| Compound | Symmetry | Case | Method | Remark | Surface energy per unit area [J m⁻²] |
|---|---|---|---|---|---|
| Cu2CdSnTe2Se2 | C2 | (100) surface | r²SCAN+rVV10 | may be polar | 0.75 |